DFT results

At the LDA level, In substituting for Ca (InCa) in CaBiO2I (I4mm) (1 out of 5) (remark: doubtful: the moment doesn't fit the electron count, so bands are partly filled on this k-mesh) shows a total magnetic moment per cell of 0.817 Bohr magnetons and a highest spin magnetic moment among all atomic sites of 0.274 Bohr magnetons. At the GGA-PBEsol level, the (100) surface of SrPtGa3 (I4mm) (6.5 Å film) shows a vacuum work function of 3.82 eV.